PBEsol gives the W solute atom at the (100) surface of copper (space group Fm-3m) (W embedded in the topmost layer at the base of the step, replacing one Cu, W–W spacing 7.6 Å along the step, steps running along [011] between 11.4 Å terraces on non-reconstructed vicinal (9 -1 1)) an atomic magnetic moment of tungsten of 0.0 Bohr magnetons.
ωB97M-V//ωB97X-D3(BJ) gives gaseous GeCl3(NEt2) (name: trichloro(diethylamino)germane) a N 2p contribution to the hole orbital after ionisation without geometry relaxation of 68 %, a C 2p contribution to the hole orbital after ionisation without geometry relaxation of 11 %, a H 1s contribution to the hole orbital after ionisation without geometry relaxation of 10 %, a Cl 3p contribution to the hole orbital after ionisation without geometry relaxation of 6 % and a root-mean-square orbital radius r_rms of the electron removed by vertical ionization of 1.6 Å.